First-principles data

[r2SCAN+rVV10] MoReTe4 in P-6m2: density of states within about 0.2 eV of the Fermi level = 0.322 states/eV per atom, spin polarisation near the Fermi level = 76.83 %, largest spin moment on one atom = 1.000 μB